Calculated properties

Within r²SCAN+SOC, hexagonal YScSi₄CN₆ (space group P6₃mc) is found to have a hole-band spin splitting of 0.00 meV and a spin splitting ΔCB of 19 meV.

Within HSE06, orthorhombic InOF (space group Pmmn) is found to have a theoretical band gap Eg of 3.13 eV.

V3AsN (space group Cmcm) was studied in r²SCAN, where its N NQCC (absolute value) equals 0.729 MHz and its highest-frequency N NQR line equals 0.558 MHz.

orthorhombic GeO (space group Imm2) was studied in r²SCAN+rVV10 (remark: elastically unstable), where its calculated density equals 3.71 g/cc.